DFT results

Formula	Space group	Method	Density of electronic states g(E) within roughly 0.4 eV on either side of the Fermi level [states/eV per atom]
V3SiC	Pnma	rev-vdW-DF2	0.635